First-principles data

When an O atom (bonded to 2 In, 1 Ga and 1 Zn; to 2 In and 1 Ga without the defect; 2.97 Å from the defect) at interstitial H (charge -1; as H on metal; nearest metals Ga at 1.5 Å, Zn at 2.5 Å, In at 2.6 Å, Zn at 2.9 Å and In at 3.3 Å) in a-InGaZnO4 model prepared by cooling at 270 K/ps is calculated with r2SCAN (remark: such values missed their lab check; a learned potential made the glass; usually not the lowest form at this charge), the NQCC C_Q for ¹⁷O is 2.72 MHz and the quadrupole asymmetry parameter η is 0.18.